{"formula": "Li6ZnF8", "sg": "Fm-3m", "xc": "r2SCAN with spin–orbit coupling", "valence spin splitting [meV]": 0.00, "valence spin splitting coefficient α [eV Å]": 0.00, "conduction spin splitting [meV]": 0.00, "conduction spin splitting coefficient α [eV Å]": 0.00}
{"formula": "LaRhSe3", "sg": "Pnma, orthorhombic", "xc": "r2SCAN with spin–orbit coupling", "valence spin splitting [meV]": 0.00, "valence spin splitting coefficient α [eV Å]": 0.00, "conduction spin splitting [meV]": 0.00, "conduction spin splitting coefficient α [eV Å]": 0.00}
{"formula": "Cs2AgCuCl4", "sg": "Fddd, orthorhombic", "xc": "r2SCAN with spin–orbit coupling", "valence spin splitting [meV]": 0.00, "valence spin splitting coefficient α [eV Å]": 0.00, "conduction spin splitting [meV]": 0.00, "conduction spin splitting coefficient α [eV Å]": 0.00}
{"formula": "Na2Cu2ThSe4", "sg": "C2/m, monoclinic", "xc": "r2SCAN with spin–orbit coupling", "valence spin splitting [meV]": 0.00, "valence spin splitting coefficient α [eV Å]": 0.00, "conduction spin splitting [meV]": 0.00, "conduction spin splitting coefficient α [eV Å]": 0.00}
{"formula": "RbH2SBr", "sg": "Pmma, orthorhombic", "xc": "r2SCAN with spin–orbit coupling", "valence spin splitting [meV]": 0.00, "valence spin splitting coefficient α [eV Å]": 0.00, "conduction spin splitting [meV]": 0.00, "conduction spin splitting coefficient α [eV Å]": 0.00}
{"formula": "C13H14FIN2", "sg": "P-1", "xc": "r2SCAN with spin–orbit coupling", "valence spin splitting [meV]": 0.00, "valence spin splitting coefficient α [eV Å]": 0.00, "conduction spin splitting [meV]": 0.00, "conduction spin splitting coefficient α [eV Å]": 0.00}
{"formula": "LaPSe", "sg": "Pnma, orthorhombic", "xc": "r2SCAN with spin–orbit coupling", "valence spin splitting [meV]": 0.00, "valence spin splitting coefficient α [eV Å]": 0.00, "conduction spin splitting [meV]": 0.00, "conduction spin splitting coefficient α [eV Å]": 0.00}
{"formula": "Ba2PdH2S10O34", "sg": "P-1, triclinic", "xc": "r2SCAN with spin–orbit coupling", "valence spin splitting [meV]": 0.00, "valence spin splitting coefficient α [eV Å]": 0.00, "conduction spin splitting [meV]": 0.00, "conduction spin splitting coefficient α [eV Å]": 0.00}
{"formula": "Bi3VO7", "sg": "P-1, triclinic", "xc": "r2SCAN with spin–orbit coupling", "valence spin splitting [meV]": 0.00, "valence spin splitting coefficient α [eV Å]": 0.00, "conduction spin splitting [meV]": 0.00, "conduction spin splitting coefficient α [eV Å]": 0.00}
{"formula": "HfTiS4", "sg": "C2/m", "xc": "r2SCAN with spin–orbit coupling", "valence spin splitting [meV]": 0.00, "valence spin splitting coefficient α [eV Å]": 0.00, "conduction spin splitting [meV]": 0.00, "conduction spin splitting coefficient α [eV Å]": 0.00}
{"formula": "C24H22N4O8S2", "sg": "P-1, triclinic", "xc": "r2SCAN with spin–orbit coupling", "valence spin splitting [meV]": 0.00, "valence spin splitting coefficient α [eV Å]": 0.00, "conduction spin splitting [meV]": 0.00, "conduction spin splitting coefficient α [eV Å]": 0.00}
{"formula": "RbNaWS4", "sg": "P2_1/m, monoclinic", "xc": "r2SCAN with spin–orbit coupling", "valence spin splitting [meV]": 0.00, "valence spin splitting coefficient α [eV Å]": 0.00, "conduction spin splitting [meV]": 0.00, "conduction spin splitting coefficient α [eV Å]": 0.00}
{"formula": "K2BaCeS4", "sg": "Imma, orthorhombic", "xc": "r2SCAN with spin–orbit coupling", "valence spin splitting [meV]": 0.00, "valence spin splitting coefficient α [eV Å]": 0.00, "conduction spin splitting [meV]": 0.00, "conduction spin splitting coefficient α [eV Å]": 0.00}
{"formula": "Tl2InBr5", "sg": "I4mm", "xc": "r2SCAN with spin–orbit coupling", "valence spin splitting [meV]": 69, "conduction spin splitting [meV]": 0.00}
{"formula": "C8H8BiCl3N4", "sg": "P-1, triclinic", "xc": "r2SCAN with spin–orbit coupling", "valence spin splitting [meV]": 0.00, "valence spin splitting coefficient α [eV Å]": 0.00, "conduction spin splitting [meV]": 0.00, "conduction spin splitting coefficient α [eV Å]": 0.00}
{"formula": "C2H6O6Sr", "sg": "P212121", "xc": "r2SCAN with spin–orbit coupling", "valence spin splitting [meV]": 2, "conduction spin splitting [meV]": 0.00}